DFT results

Task: estimate the ωB97M-V//r²SCAN+rVV10 result for the reaction O-H* + O-B(OH)2* → (O)2B(OH)* + H2O (condensation; following O-H* + BCl3 → O-BCl2* + HCl and then O-BCl2* + H2O → O-BCl(OH)* + HCl and then O-BCl(OH)* + H2O → O-B(OH)2* + HCl; the grafted B is bonded to one O of the surface) on amorphous SiO2 with a surface OH concentration of 4.1 per nm² (1.45 nm² surface cell) (remark: not checked against measurements; one patch of a glass that a learned potential made).
Answer: reaction energy (to the separated products) 0.29 eV, reaction energy (to the separated products, at the best site found) 0.14 eV, reaction energy (to the adsorbed products, before desorption) -0.13 eV and desorption energy of the gaseous product 0.43 eV

Q: What does optB88-vdW//rev-vdW-DF2 give for the reaction Ni(tmeda)Cl* + Al(CH3)3Cl* → Ni(tmeda)(CH3)Cl* + Al(CH3)2Cl* on Ni(111) (tmeda: tetramethylethylenediamine) (remark: this method puts whole depositions too far uphill; a bond is so stretched that an adsorbate may be little more than its pieces; a pose with a barely broken bond is lower)?
A: The reaction energy (each species adsorbed separately) is 0.63 eV.

Q: What does rev-vdW-DF2//r²SCAN+rVV10 give for the etch step (*NH)2(*O)SiF + HF(g) + NH3(g) → (*NH)2SiF2 + *OH + NH3(g) (HF breaking the Si-O back bond, with NH3 as the proton's relay) on amorphous Si2N2O with surface concentrations [NH2] = 1.7 nm⁻², [OH] = 3.4 nm⁻² and [NH] = 3.4 nm⁻² (Si site with initial bond lengths Si–F 1.59 Å, Si–O 1.64 Å, Si–N 1.69 and 1.71 Å, 1.64 Å bond cleaved, 1.18 nm² cell) (remark: not checked against measurements; its edge-sharing tetrahedra may be unusually reactive; one patch of a glass that a learned potential made; one site of one small amorphous model; the surface is metastable, as it has a lower form)?
A: The reaction energy (from the separated reactants to the separated products) is -0.74 eV, the reaction energy (from the separated reactants to the adsorbed products, before desorption) is -1.02 eV and the desorption energy of the gaseous product is 0.28 eV.

Q: What does optB88-vdW//rev-vdW-DF2 give for Ta(CH3)(NH)Cl* → Ta(NH)Cl* + CH3* on TaN(10-11) (ε phase, N-term.) (remark: this method puts whole depositions too far uphill)?
A: The reaction energy (each species adsorbed separately) is 0.20 eV.

Task: estimate the HSE06-D3(BJ)//r²SCAN+rVV10 with a ωB97M-V cluster correction result for the etch step (*Ge)2(*GeH)Ge• + FNO(g) → (*Ge)2(*GeH)GeF + NO(g) (the dangling bond taking F from FNO) on Ge(100)-2×1 with the dangling bond of every dimer atom saturated by one H (1.28 nm² surface cell) (remark: not checked against measurements).
Answer: reaction energy (from the separated reactants to the separated products) -2.20 eV, reaction energy (from the separated reactants to the adsorbed products, before desorption) -2.38 eV and desorption energy of the gaseous product 0.18 eV

Task: estimate the RPBE//rev-vdW-DF2 result for the reaction MoI3* → MoI2* + I* on Si-terminated Mo5Si3(110) (remark: this method puts whole depositions too far uphill).
Answer: reaction energy (each species adsorbed separately) -0.35 eV

Task: estimate the r²SCAN+rVV10 result for the reaction O-H* + O-Al(NMe2)2* → (O)2Al(NMe2)* + HNMe2 (later ligand exchange; following O-H* + Al(NMe2)3 → O-Al(NMe2)2* + HNMe2; the grafted Al is bonded to one O and one OH of the surface) on hydroxylated α-Al2O3 (0001) with a bridging OH density of 15.3 nm⁻² (1.37 nm² supercell) (remark: not checked against measurements).
Answer: reaction energy (to the separated products) 0.39 eV, reaction energy (to the separated products, at the best site found) -0.39 eV, reaction energy (to the adsorbed products, before desorption) -0.42 eV and desorption energy of the gaseous product 0.82 eV

Q: What does PBE0-D3(BJ) on r²SCAN+rVV10 geometries give for the reaction Si-CH3 + CH3OH → Si-OCH3 + CH4 of one molecule with one Si-CH3 bond in amorphous Si40C44H60 (SiC:H, [H] = 42 at.%) (site: one bond selected for low TS energy, length: 1.85 Å, attacked Si neighbours: 4 C, leaving C neighbours: 3 H + 1 Si, angles to the bond at C: 105°, 111°, 116°) (remark: the same calculation in r2SCAN+rVV10 missed its lab check on reaction energies; the glass is a bond-switching model)?
A: The reaction energy (from the free gas and the empty glass, with the by-product removed to the gas, negative if favourable) is -1.17 eV.

Task: estimate the optB88-vdW//rev-vdW-DF2 result for the reaction N2H4* → 2 NH2* on Rh(111) precovered with 2.5 Me-amd per nm² (1.57 nm² cell, Me-amd: N,N'-dimethylacetamidinate) (remark: not checked against measurements).
Answer: reaction energy (each species adsorbed separately) -1.28 eV

Q: What does rev-vdW-DF2 on r²SCAN+rVV10 geometries give for the reaction Al-O + HCl → Al-Cl + H-O of one molecule with one Al-O bond in glassy LaAlO3 (avg. over 3 typical bond sites) (remark: the same calculation in r2SCAN+rVV10 missed its lab check on reaction energies; a learned potential made the glass; the search is unsure in glasses with a metal; many such bonds gave no path; at some sites the attacked bond doesn't fully break; at some sites it includes a lasting rearrangement of the glass)?
A: The reaction energy (from the free gas and the empty glass, negative if favourable) is 0.80 eV.

Q: What does ωB97M-V//r²SCAN+rVV10 give for the reaction O-H* + O-Zr(NMe2)3* → (O)2Zr(NMe2)2* + HNMe2 (later ligand exchange; following O-H* + Zr(NMe2)4 → O-Zr(NMe2)3* + HNMe2; the grafted Zr is bonded to two O of the surface) on hydroxylated monoclinic HfO2(-111), with 2.3 terminal OH and 2.3 bridging OH per nm² (1.31 nm² cell) (remark: not checked against measurements)?
A: The reaction energy (to the separated products, at the best site found) is 1.14 eV.

Q: What does rev-vdW-DF2 give for the reaction Ir(CH2CCH2)* → Ir* + CH2CCH2* on Si-terminated IrSi(011) (axes b < a < c) precovered with 16.5 Si per nm² (1.57 nm² cell) (remark: this method puts whole depositions too far uphill; the surface itself rearranges)?
A: The reaction energy (each species adsorbed separately) is -1.40 eV.

Task: estimate the optB88-vdW//rev-vdW-DF2 result for the reaction cyclo[C(O)CCHCHCHCH]* → cyclo[CCCHCHCHCH]* + O* on Ir(100) (remark: not checked against measurements).
Answer: reaction energy (each species adsorbed separately) -0.54 eV

Task: estimate the RPBE//rev-vdW-DF2 result for the reaction CCHCHCC* → CHCHC* + C2* on Si/Ti-terminated Ti5Si3(0001) (remark: not checked against measurements; the program warned about an electronic state; an adsorbed atom has sunk below the surface).
Answer: reaction energy (each species adsorbed separately) -1.91 eV

Task: estimate the optB88-vdW//rev-vdW-DF2 result for SiH3CH3* → CH3* + SiH3* on tetragonal MoSi2(112) (Si-terminated) with 4.0 N(CH3)2/nm² preadsorbed (surface cell area 1.24 nm²) (remark: not checked against measurements; an adsorbed state may be short-lived).
Answer: reaction energy (each species adsorbed separately) -0.20 eV

Task: estimate the r²SCAN+rVV10//rev-vdW-DF2 result for SiCl3I* dissociation to SiCl3* + I* on the CoSi2(110) surface exposing both Co and Si (remark: not checked against measurements).
Answer: reaction energy (each species adsorbed separately) -1.43 eV